Computed values

C₁₇H₁₃F₃O₅S (P1̄, #2), at 0.5 GPa | r2SCAN+D3(BJ) | minimum optical phonon frequency ω_min at the Γ point (imaginary modes negative) 32.17 cm^-1
MgGa₂Se₂S₂ (C2, #5) | DFT-PBEsol | m_e* 0.17 m_e